## overall reaction WO₂Cl₂ (g) + 5SiH₂Cl₂ (g) → WSi₂ (s) + SiCl₂ (g) + 2SiO (g) + 10HCl (g)
ωB97M(2) with measured sublimation enthalpies and rev-vdW-DF2's formation energy of the solid results
remark: the same calculation in ωB97M-V missed its lab check
enthalpy of reaction at 298 K: 9.69 eV

## R-type (parallel) bilayer InSe sliding from the AbbA BccB state to the AbbA CaaC state, at 0.5 GPa vertical pressure, sites listed from the bottom up, capitals for anions
optB86b-vdW results
remark: not checked against measurements
in-plane lattice constant held at the single-layer value: 4.022 Å
change in the vacuum-to-vacuum electric potential difference, top minus bottom: 22.8 mV
magnitude of ΔP_2D/2 on switching (out-of-plane dipole per unit area): 0.101 pC/m
single-layer 2D elastic constant C11: 52.7 N/m
single-layer 2D elastic constant C12: 14.4 N/m

## amorphous InGaZnO₄ (a-InGaZnO₄), O atom (neighbours Ga at 1.87 Å (which has 4 O), In at 2.16 Å (5 O), Zn at 2.26 Å (5 O), In at 2.34 Å (5 O); 2.39 Å from the defect) at an O vacancy (charge +2; the missing O was bonded to 3 In and 1 Zn; nearest metals Zn at 1.7 Å, In at 2.2 Å, In at 2.3 Å, Ga at 3.1 Å and Ga at 3.3 Å), spectral broadening 1 eV, measured ZnO peak used as the energy calibration standard
r2SCAN with half a core hole results
remark: such values missed their lab check; a learned potential made the glass; includes a lasting rearrangement of the glass
X-ray absorption onset E_onset at the O K edge (0.25 Mb criterion): 531.42 eV
centroid energy of the O K-edge absorption spectrum between 528 and 548 eV: 538.17 eV
O K-edge XAS peak position (1st of 2 peaks): 533.7 eV
O K-edge photoabsorption peak location (no. 2 of 2): 536.9 eV

## PtAl₂ (space group Fm3̄m), fluorine trapped by the aluminum vacancy, F with 2 Al neighbors, one Pt vacates its site to form the antisite Pt_Al
DFT-r2SCAN results
minimum F-Al distance: 1.83 Å
F–vacancy distance (vacancy on the nearest ideal Pt site): 1.32 Å

## surface reaction Al(CH₃CH(CH₂)CH₃)2(Me-amd)(ads) → Al(CH₃CH(CH₂)CH₃)2(ads) + Me-amd(ads) on IrAl(110) with Al/Ir termination, Me-amd: N,N'-dimethylacetamidinate
harmonic transition-state theory on optB88-vdW//rev-vdW-DF2 results
remark: the same calculation in rev-vdW-DF2 missed its lab check on barriers; the saddle has no imaginary mode on a rigid slab
log₁₀ of the forward rate constant kf (s⁻¹) at 200 °C: 11.9
log₁₀ of the forward rate constant kf (s⁻¹) at 300 °C: 12.2
log₁₀ of the forward rate constant kf (s⁻¹) at 400 °C: 12.3
log10 of the site-normalized backward rate constant in s⁻¹ at unit coverages, 300 °C: 10.2
common logarithm of the reaction probability per molecule striking the surface from the gas at 300 °C: 0.0

## HfCl4 adsorbed on Si(100)-(2×1), with one Br on each dimer atom, coverage 0.85 per nm², intact
RPA@PBEsol//r2SCAN+rVV10 results
remark: not checked against measurements
E_ads (negative for stable adsorption): -0.31 eV

## amorphous SiO2 with 4.1 OH per nm², inhibitor layer of pivalic acid (bound by tBuCOOH + OH* → C5H9O2* + H2O), 1.45 nm² cell
r2SCAN+rVV10 results
remark: this method missed its lab check on layers' densities and losses; one patch of a glass that a learned potential made; the slab has a lower form
differential reaction energy per molecule between coverages of 0 and 0.7 nm⁻²: -0.32 eV
differential reaction energy per molecule between coverages of 0.7 and 1.4 nm⁻²: -0.15 eV
differential reaction energy per molecule between coverages of 1.4 and 2.1 nm⁻²: 0.17 eV
differential reaction energy per molecule between coverages of 2.1 and 2.8 nm⁻²: 0.12 eV
differential reaction energy per molecule between coverages of 2.8 and 3.4 nm⁻²: 1.29 eV

## gas-phase dissociative electron attachment e⁻ + SnCl4(NHMe2) → SnCl4⁻ + HNMe2
B2GP-PLYP-D3(BJ)//ωB97X-D3(BJ) results
remark: not checked against measurements
thermodynamic energy threshold E_thr at 0 K: -1.57 eV

## hcp Ru(0001) / about 10 Å of melt-quenched Ta / hcp Ru(0001) junction, 3 small samples averaged, order bottom to top, close-packed directions aligned
DFT-r2SCAN results
remark: this method missed its lab check; a learned potential made the glass; the parted faces rebuild; it has moments that may be an artifact
work of separation after relaxation at the weakest rigid cleavage plane: 4.29 J/m^2

## MoP (space group P6̄m2), unsupported nanowire of diameter 0.95 nm with its axis along [21̄1̄0], made, 16 atoms per unit cell, composition Mo₈P₈
PBEsol on rescaled r2SCAN geometries results
remark: this method missed its lab check on elements' work functions
WF: 4.49 eV

## the aqueous cleavage of the Si-Si bond of Si(SiH3)2(OH)-SiH3 (a cluster model of silicon) by water, 1 further explicit water, in pure water, direct path with no adduct
ωB97M-V/C-PCM//B3LYP-D4 results
remark: this method missed its lab check
effective activation Gibbs energy at 25 °C (maximum rise above the lowest preceding minimum, reactants included): 133.8 kJ/mol
base-10 logarithm of the per-bond Eyring rate (s⁻¹) in neat water at 25 °C: -10.6

## bare W(110) surface, surface W atom (bonded to 10 W, and to Cl and Ta of the adsorbate; 0.1 Å above the adsorbate-free surface's top heavy atom; one of 3 alike) beside reacted TaCl5 (split into Cl4Ta (on W) and Cl (on W)), areal coverage of 0.88 per square nanometer
r2SCAN on r2SCAN+rVV10 geometries results
remark: other products may be lower
ground-state QTAIM charge of W: 0.23 e
net Bader charge of the core-ionized tungsten atom, core-hole charge included: -0.37 e
range of initial-state W 4f7/2 core-level shifts among like atoms (max − min): 0.13 eV

## C (space group Fd-3m), interstitial Mn
r2SCAN with HSE06 band edges results
remark: a lower state may be missing
zero-phonon line (ZPL) for electron capture at q = +1: 3.38 eV
E_rel (e⁻ capture at q = +1): 0.40 eV
avg. phonon energy (e⁻ capture at q = +1): 52 meV
lower bound on the Huang–Rhys factor S for electron capture in charge state +1: 7.7
classical barrier height Eb for radiationless electron capture at defect charge +1: 5.60 eV
emission FWHM at 300 K for electron capture in charge state +1: 0.39 eV

## a free-standing (112) film of 6 cation layers cut from anatase (I41/amd) TiO2, with 1 × (O added as a peroxide) on each face per 29 Å² cell
one-shot HSE06 on r2SCAN+rVV10 orbitals and geometries results
remark: not checked against measurements
specific surface energy (mean of both faces, relative to the crystal and free O2 at 0 K): 1.18 J/m^2
E_ads per O bound as peroxide (vs. bare film + O₂, negative if favorable): 0.580 eV
shift in bulk-based ionization potential from the bare-slab value (averaged over both surfaces): 0.08 eV

## solid Ge2H6S (SMILES [GeH3][S][GeH3]), molecular crystal, space group Pbcn, 8 formula units per primitive cell, hypothetical packing copied from the Si analogue
rev-vdW-DF2 results
remark: this method missed its lab check on differences between like compounds; probably too high, as the crystal has no thermal expansion or disorder
sublimation entropy ΔS_sub at 298 K and 1 bar: 178 J/(mol K)

## the reaction Ru(chd)(CO)3* → Ru(chd)(CO)2* + CO* on Ru/Si-terminated CsCl-type RuSi(110), chd: 1,3-cyclohexadiene
rev-vdW-DF2 results
remark: this method puts whole depositions too far uphill
reaction energy E_rxn, non-interacting separate adsorbates: -2.40 eV

## bare (0001) surface of α-Al₂O₃, C atom (in CH3; bonded to 3 H, and to Al of the surface) of reacted ZnMe2 (split into CH3Zn (on O) and CH3 (on Al)), areal coverage of 0.73 per square nanometer
r2SCAN+rVV10 results
remark: other products may be lower
C-H bond length (min): 1.09 Å
max. C-H bond distance: 1.10 Å
C(adsorbate)-Al(surface) bond distance: 1.96 Å
height above the topmost non-hydrogen atom of the adsorbate-free surface: 2.5 Å

## gaseous HfCl3(dmp), name: trichloro(3-dimethylaminopropyl)hafnium
r2SCAN-D4//ωB97X-D3(BJ) results
remark: not checked against measurements
vertical ionization potential: 8.89 eV
first adiabatic ionization energy: 7.72 eV
EA_adiab: 0.33 eV
anion VDE: 1.03 eV

## vapor-phase oxidative addition (OA) step W(CO)₅ + NH₃ → WH(NH₂)(CO)₅
CCSD(T)//ωB97X-D3(BJ) results
remark: the same calculation in ωB97M-V missed its lab check on activation energies; its basis overbinds saddles with such heavy atoms, so the barrier is probably too low
ΔH‡(298 K) relative to separated reactants on the singlet surface: 72.5 kJ/mol

## amorphous Ga₂O₃ (a-Ga₂O₃), O atom (bonded to 3 Ga at 1.78 to 2.27 Å), pristine, quenched model 1
LAK on r2SCAN geometries results
remark: such values missed their lab check; a learned potential made the glass; the sign means little, as η is near 1
NQCC C_Q for ¹⁷O: 5.48 MHz

## amorphous In-Ga-Zn oxide (In:Ga:Zn = 1:3:2), 11 O atoms (those within 4 Å of the defect) at an O vacancy (charge +2; the missing O was bonded to 3 Ga; nearest metals Ga at 1.7 Å, Ga at 1.9 Å, Zn at 3.1 Å, Zn at 3.3 Å and Ga at 3.4 Å)
DFT-r2SCAN results
remark: not checked against measurements; a learned potential made the glass; includes a lasting rearrangement of the glass; without the cell's charged background, about 0.2 eV higher per unit of positive charge
site-averaged initial-state O 1s CLBE shift relative to the same sites without the defect: -0.01 eV

## the gas-phase reaction Si(CH3)3(OCH3) + SiF(OSiH3)3 → SiF(CH3)3 + Si(OCH3)(OSiH3)3, second reactant: a molecular model of a fluoride; surface modeled: silica
PW6B95-D3(BJ)//ωB97X-D3(BJ) results
remark: not checked against measurements
ΔH‡(298 K) relative to separated reactants on the singlet surface: 82.2 kJ/mol

## bare (110) face of NiAl, Si atom (bonded to 4 O, and to Ni of the surface) of intact adsorbed Si(OEt)4, areal coverage of 1.08 per square nanometer
RPBE ΔSCF on r2SCAN+rVV10 geometries results
remark: not checked against measurements; partly dissociated, with a bond stretched by over 18%
core-level Si 2p3/2 binding-energy shift (relative to Si bonded to 4 O in gaseous Si(OEt)4, after adding the adsorbate-free surface's work function): -1.04 eV

## Ni (space group Fm3̄m), C on an interstitial site at the 90° (edge) 1/2⟨110⟩ dislocation, slip vector 1/2⟨110⟩ on (111), line sense along ⟨112⟩, one defect per 8.7 Å of dislocation length
r2SCAN on RPBE geometries results
remark: this method missed its lab check
segregation energy to the dislocation, sign chosen so that positive means attraction: 0.57 eV

## Tl-doped β-Ga₂O₃ (C2/m, 4.17% of Ga sites substituted, 1.6×10²¹ cm⁻³), ordered array of neutral impurities, 6 nearest-neighbor O, pure host's r2SCAN lattice, local symmetry Cs, spin-orbit coupling neglected
DFT-r2SCAN results
remark: the same calculation in HSE06 missed its lab check
calculated shift in bandgap energy from the undoped to the doped crystal (host-like band edges): -0.157 eV

## gaseous RhCp(CO)(NCMe)⁻, doublet, rearranged, anion of: (acetonitrile)(carbonyl)(cyclopentadienyl)rhodium
ωB97X-D3(BJ) results
Hirshfeld charge of the rhodium atom: 0.21 e
Hirshfeld spin density on Rh: 0.24

## amorphous Ta₂O₅ surface bearing 4.7 OH groups per nm², reaction O-HfCl3* + H2O → O-HfCl2(OH)* + HCl (co-reactant's ligand exchange; following O-H* + HfCl4 → O-HfCl3* + HCl; the grafted Hf is bonded to two O and one OH of the surface), 1.27 nm² supercell
r2SCAN+rVV10 results
remark: not checked against measurements; one patch of a glass that a learned potential made
E_ads before reaction (negative = bound): -0.95 eV
energy of reaction from isolated reactants to isolated products, at the best site identified: 0.11 eV

## interstitial oxygen impurity just beneath the (110) face of copper, O in its lowest-energy position at depths up to 2.15 Å, 1.8 atoms nm⁻²
rev-vdW-DF2 results
vertical offset of O above the highest atoms of the clean substrate: -2.27 Å
minimum O–Cu interatomic distance: 1.96 Å
Bader net atomic charge Q(O): -1.07 e

## layered hexagonal (held flat) Al0.75Sc0.25N with Zr on 18.8% of the cation sites and compensating vacancies on 6.25% of the cation sites, stress-free, one quasi-random Al24Sc12Zr9N48 cell
r2SCAN+rVV10 results
cell volume normalized per cation site: 23.34 Å3
lattice parameter ratio c/a: 1.263

## AlN (space group P6₃mc), substitutional Be on the Al site at the (101̄0) IDB*, in the q = -1 charge state
DFT-r2SCAN results
remark: not checked against measurements
ΔE_seg (site adjacent to the fault plane, nearest position, negative = segregation favored): -0.158 eV

## polar Pca2₁ phase of Hf₀.₅Zr₀.₅O₂ with 6.25 cat.% Sc and F on 3.12% of anion sites, stress-free boundary conditions, one quasirandom Hf₁₅Zr₁₅Sc₂O₆₂F₂ simulation cell, whole-cell polarization switching that swaps polar and spacer layers
DFT-r2SCAN results
remark: the same calculation in r2SCAN+rVV10 missed its lab check; another path to the same state is lower; real films switch at far lower fields
theoretical intrinsic coercivity from the steepest slope of the polarization-reversal path, forward: 14.9 MV/cm
theoretical intrinsic coercivity from the steepest slope of the polarization-reversal path, backward: 10.2 MV/cm

## a Ga dangling bond (backed by two As and one O) with added OH near the interface of Al2O3 on cation-terminated In0.5Ga0.5As(001), 0.4 Å into the In0.5Ga0.5As from interface 1, the upper cation-terminated (001) face of In0.5Ga0.5As against Al2O3
DFT-r2SCAN results
remark: one site in one model; the site was built around H, so may be tight; a lower structure may be missing; not checked against measurements
Eb (positive if bound) relative to an isolated OH radical at fixed charge 0: 4.22 eV
binding energy (positive if bound) relative to a free OH radical (Fermi level at the VBM of In0.5Ga0.5As): 3.66 eV
binding energy (positive if bound) relative to a free OH radical (Fermi level at mid-gap of In0.5Ga0.5As): 3.76 eV
binding energy (positive if bound) relative to a free OH radical (Fermi level at the CBM of In0.5Ga0.5As): 3.85 eV